Calculated properties

crystal  space group  system  theory  remark  result
non-crystalline InGaZnO4 carrying 6.9 OH per nm² of surface  -  N atom (bonded to 2 C and Si, and to Ga of the surface) of intact adsorbed SiH3(NMe2), coverage 0.86 per nm²  HSE06 ΔSCF on r2SCAN+rVV10 geometries  not checked against measurements; one small patch, and a learned potential made the glass; the surface is metastable, as it has a lower form; partly dissociated, with a bond stretched by over 18%  core-level N 1s binding-energy shift (relative to N bonded to 2 C and Si in gaseous SiH3(NMe2)) -0.65 eV
germanium dangling bond with two Si back-bonds and one Ge back-bond near the SiO2/Si0.5Ge0.5(001) interface, Si0.5Ge0.5 relaxed  -  0.9 Å into the Si0.5Ge0.5 from interface 1, total charge 0, reaction: Ge• + H2 → Ge-H + H  r2SCAN+rVV10  one path at one site in one model; the released atom ends up bonded, not free; the same calculation in HSE06 missed its lab check  EIS − E(DB⁰) − E(H2, gas) -0.10 eV; energy at the top of the minimum-energy path relative to the unreacted neutral dangling bond and isolated H2 1.26 eV; final-state energy relative to the isolated neutral dangling bond and gas-phase H2 0.09 eV; reaction energy for infinitely separated reactants and products 1.33 eV
Si dangling bond (backed by two Si and one O) near the interface of SiO2 on Si(001) (model 3)  -  0.8 Å into the Si from interface 2, Fermi level at the VBM of Si, against H2 molecules  HSE06  one site in one model; not checked against measurements  formation energy of the charge state +1 defect from the hydrogen-passivated site 0.52 eV; formation energy of the charge state 0 defect from the hydrogen-passivated site 1.07 eV; formation energy of the charge state -1 defect from the hydrogen-passivated site 2.36 eV
Si2H6 adsorbed on amorphous Si3N4 with 4.3 NH2 and 4.3 NH per nm²  -  coverage 0.86 per nm², intact  HSE06-D3//r2SCAN+rVV10  not checked against measurements; one small patch, and a learned potential made the glass; the surface is metastable, as it has a lower form  adsorbate binding energy Eb (more negative = stronger binding) -0.65 eV
surface reaction MoCl5(ads) + H(ads) → MoCl4(ads) + HCl(ads) on Mo(110) bearing 10.7 preadsorbed H per nm²  -  1.12 nm² cell  rev-vdW-DF2  this method missed its lab check on clean surfaces' barriers; the layer rearranges into a higher form than its reference, and a lower one may exist; an adsorbed state may be short-lived; it may split as it lands; a ligand has nearly left the adsorbed molecule; only an estimate, as no saddle converged  activation barrier with respect to the separately adsorbed reactants 1.76 eV
gas-phase dissociative ionization e⁻ + C5F12 → n-C4F9 + CF3⁺ + 2 e⁻  -  parent molecule: perfluoropentane  ωB97M-V//ωB97X-D3(BJ)  -  Eth (thermochemical, 0 K) 12.85 eV
O vacancy near the amorphous Al2O3/amorphous InGaZn4O7 interface  -  0.4 Å into the amorphous Al2O3 from interface 2, at a site bonded to 2 Al + 1 In  HISS  one site in one model; a nearby site is lower; a lower state of another sort isn't counted; includes a wider rearrangement of the stack; not converged with the cell's size; an unsure charge correction; a lower structure may be missing; the same calculation in HSE06 missed its lab check  effective U for charge state +1 -1.94 eV
the transition state for diffusion of H into the Ru/Si-terminated CsCl-type RuSi(110) surface  -  the most weakly bound atom of an adsorbed layer of 9.6 H atoms/nm² (7 per cell), with the others left on the surface, between its most stable site on the surface and that up to 2.15 Å deep  rev-vdW-DF2  -  H local-mode frequency, lower of two normal to the migration path, host frozen 951 cm^-1; vibrational wavenumber of H in the frozen host (upper of two modes normal to the path) 1095 cm^-1
reaction Al(hfac)(CH3)* → Al(CH3)* + hfac* on Al-terminated θ-CuAl2(001)  -  hfac: hexafluoroacetylacetonate  r2SCAN+rVV10//rev-vdW-DF2  the same calculation in rev-vdW-DF2 missed its lab check; the saddle has no imaginary mode on a rigid slab; the barrier may be too low, as DFT didn't follow the whole path  ETS − EIS, with the adsorbed reactant as initial state 1.52 eV
m-HfO2(-111) fluorinated to 18.3 F per nm²  -  reaction Hf* + 4 F* + SiCl4(g) → Hf vacancy + HfF3Cl(g) + SiFCl3(g) at a top Hf atom (originally bonded to already come out onto the surface, 6.3 Å from its site, and has 6 F), in a rebuilt form of the surface, 1.31 nm² cell  r2SCAN+rVV10  this method missed its lab check on which materials etch; the surface has many rebuilt forms, and lower ones may exist; the surface is metastable, as it has a lower form  overall energy of reaction per atom etched 2.49 eV
an isolated pair of neutral Cr and Mn atoms  -  lowest electronic state found, relative to the separate atoms  scalar-relativistic Hartree-Fock  not checked against measurements  interaction energy at a separation of 0.2 Å 11095.4 eV; interaction energy at a separation of 0.25 Å 6762.5 eV; interaction energy at a separation of 0.3 Å 4323.6 eV; interaction energy at a separation of 0.35 Å 2908.3 eV; interaction energy at a separation of 0.4 Å 2053.4 eV; interaction energy at a separation of 0.45 Å 1500.3 eV
the gas-phase dissociative ionization e⁻ + GeF4(NMe3) → GeF3(NMe3)⁺ + F + 2 e⁻  -  -  ωB97M-V//ωB97X-D3(BJ)  not checked against measurements  Eth (thermochemical, 0 K) 11.58 eV
reactant complex of the gas-phase reaction Si(CH3)2(N(CH3)2)2 + cyclo[OSiH2OSiH2] → Si(CH3)2(N(CH3)2)(OSiH2OSiH2N(CH3)2)  -  singlet; second reactant: a molecular model of a siloxane ring of two Si; surface modeled: silica  r2SCAN-D4//ωB97X-D3(BJ)  not checked against measurements  ΔH(298 K) relative to separated reactants -53.6 kJ mol⁻¹
ligand-exchange intermediate for TiCl4(g) + Al(CH3)3(g) → Ti(CH3)Cl3(g) + Al(CH3)2Cl(g)  -  singlet, with both the old and the new bonds  PW6B95-D3(BJ)//ωB97X-D3(BJ)  not checked against measurements  ΔH(298 K) relative to separated reactants -44.4 kJ mol⁻¹
cation-deficient wurtzite AlN with 2.08% of cation sites vacant to compensate Si on 6.25% of cation sites  -  (0001) film at +3% biaxial strain, one quasi-random Al44Si3N48 cell, single domain  LDA  not checked against measurements  elastic stiffness constant C11 333 GPa; elastic stiffness constant C12 99 GPa; elastic stiffness constant C13 106 GPa; elastic stiffness constant C33 265 GPa; elastic stiffness constant C44 123 GPa
Ga dangling bond (backed by three N) with Si in place of the Ga near the interface of Al2SiO5 on GaN(0001)  -  0.8 Å into the GaN from interface 1, the Ga face, (0001), of GaN against Al2SiO5  HSE06  one site in one model  net magnetic moment (spin only) in charge state 0 0.00 μB; d_min of the Si atom (bond to N, q = 0) 1.892 Å; intrinsic atomic orbital (IAO) partial charge of Si in charge state 0 0.73 e
Ir deposition reaction IrH(PF3)4 (g) + 1/2 CH3OH (g) → Ir (s) + 4 PF3 (g) + 1/2 CH4 (g) + 1/2 H2O (g)  -  -  optB88-vdW//rev-vdW-DF2  this method missed its lab check, putting depositions too far uphill  reaction energy (electronic) 1.41 eV; Gibbs free energy of reaction at 200 °C and 1 bar partial pressure of each gas -1.43 eV; Gibbs free energy of reaction at 300 °C and 1 bar partial pressure of each gas -1.97 eV; Gibbs free energy of reaction at 400 °C and 1 bar partial pressure of each gas -2.50 eV
Si(111), with one H on each top Si atom, then modified (H replaced by Cl: 0.9 per nm²)  -  recoil ejection of SiCl from the surface, kick along the outward normal to the group SiCl as a whole, which has 3 Si-Si bonds to the surface and whose Si lies 2.09 Å below the highest atom, 1.15 nm² cell at 0 K  r2SCAN+rVV10 on r2SCAN geometries  the same calculation in r2SCAN missed its lab check on differences between elements' cohesive energies  frozen-geometry removal energy E_rem of neutral SiCl 6.54 eV
wurtzite ZnO  P63mc  Pb on Zn's site, with the pure elements as reservoirs  r2SCAN with HSE06 band edges  not checked against measurements  defect formation energy with EF halfway between the VBM and CBM 1.82 eV; defect charge state q (EF at midgap) 1 e
gas-phase reaction MgCp(OH) → MgCp + OH  -  -  a collision-limit estimate on r2SCAN-D4//PBE0-D3(BJ)  not checked against measurements  maximum possible log10 k∞ at 200 °C, k∞ in s⁻¹ -31.8; maximum possible log10 k∞ at 300 °C, k∞ in s⁻¹ -23.4; maximum possible log10 k∞ at 400 °C, k∞ in s⁻¹ -17.5
beta-Ga2O3  C2/m  vacancy on Ga's site, octahedral Ga site, charge -3, no free-carrier scattering, averaged over directions  PBEsol (partly with r2SCAN force constants) + T-matrix and Boltzmann transport  the same calculation in r2SCAN missed its lab check on dopants that give free carriers; the defect's scattering is probably a little low; a lower structure may have been missed; this charge state may not be the stable one  lattice thermal conductivity (LTC) with 1 × 10^17 defects/cm^3 at T = 300 K 17.0 W/(m·K); phonon heat conductivity for 1 × 10¹⁸ defects per cubic centimetre at 300 K 16.9 W/(m·K); κ_lat(300 K) at a defect concentration of 1×10¹⁹ cm⁻³ 16.3 W/(m·K); lattice thermal conductivity at 300 K for a defect concentration of 1 × 10²⁰ cm⁻³ 12.6 W/(m·K); kL (300 K, defect conc. 1e21 cm⁻³) 6.10 W/(m·K)
gas-phase reaction SeH(OSiMe3) → Se + SiMe3(OH)  -  -  ωB97M(2)//PBE0-D3(BJ)  not checked against measurements  ΔH_rxn at 298 K 90.6 kJ mol⁻¹
gas-phase dissociative ionization e⁻ + In(MeCp)Me2 → InMe2 + MeCp⁺ + 2 e⁻  -  -  r2SCAN-D4//ωB97X-D3(BJ)  not checked against measurements; a ground state's spin is unsure  Eth (thermochemical, 0 K) 10.18 eV
gas-phase reaction Co(C2Me2)(CO)2(NO) → Co(C2Me2)(CO)(NO) + CO  -  C2Me2: 2-butyne  ωB97M-V//PBE0-D3(BJ)  this method missed its lab check; the functionals disagree widely; spin-contaminated  BDE at 298 K 47.6 kJ mol⁻¹; G(products) − G(reactants) at 298 K and 1 bar 5 kJ mol⁻¹; G(products) − G(reactants) at 500 K and 1 bar -25 kJ mol⁻¹; G(products) − G(reactants) at 700 K and 1 bar -53 kJ mol⁻¹
the gas-phase oxygen transfer WOCl4 + CO → WCl4 + CO2  -  -  ωB97M-V//ωB97X-D3(BJ)  -  Eckart tunneling coefficient of the highest-lying TS along the singlet reaction path at 100 °C 1.2; Eckart tunneling coefficient of the highest-lying TS along the singlet reaction path at 200 °C 1.1; Eckart tunneling coefficient of the highest-lying TS along the singlet reaction path at 300 °C 1.1; Eckart tunneling coefficient of the highest-lying TS along the singlet reaction path at 400 °C 1.1
the gas-phase dissociative ionization e⁻ + AsCl2(SMe) → AsCl2 + SMe⁺ + 2 e⁻  -  -  CCSD(T)//ωB97X-D3(BJ)  not checked against measurements  Eth (thermochemical, 0 K) 11.71 eV
gas-phase reaction MoO2Br2 + cyclo[OSiH2OSiH2] → MoO2(OSiH2OSiH2Br)Br  -  second reactant: a molecular model of a siloxane ring of two Si; surface modeled: silica  r2SCAN-D4//ωB97X-D3(BJ)  not checked against measurements  ΔrH(298 K) -113.4 kJ mol⁻¹
TiN(111), with a full layer of O in the places of the next N, and H on one O in three  -  surface O atom (bonded to 3 Ti; 0.1 Å below the adsorbate-free surface's top heavy atom) beside reacted atomic H (turned into H2 (with H from the slab, with no bond to the surface)), coverage 1.08 per nm²  RPBE ΔSCF on r2SCAN+rVV10 geometries  its lab check passed, but had no case like this; an idealized termination; other products may be lower  BE(O 1s) relative to the Fermi edge with single-line experimental calibration 529.98 eV
gaseous RuH(CO)2⁻  -  singlet, anion of: dicarbonylhydridoruthenium  ωB97X-D3(BJ)  -  Ru–H separation 1.769 Å; length of the shortest bond between central Ru and ligand C 1.765 Å; longest Ru–C distance from the central atom to a ligand 1.838 Å; C-Ru-C bond angle 87 °; minimum C-Ru-H angle 102 °; maximum C-Ru-H angle 172 °
missing oxygen atom in amorphous In-Ga-Zn oxide with In, Ga and Zn in the atomic ratio 3:2:1  -  174-atom sample no. 8  HISS  a learned potential made the glass; not checked against measurements  Em (long-range, from the deepest site), q = +2 1.56 eV
orthorhombic GeSe  -  Mg_Ge  DD-RSH-CAM  -  sole stable charge state 0.00 e
cubic Al  Fm-3m  under a constant hydrostatic tension of 2 GPa, in tension along [111], other stresses relaxed, stress and strain counted from the hydrostatic state  r2SCAN  -  [1-10] lateral strain at a longitudinal tensile strain of 15% -2.5 %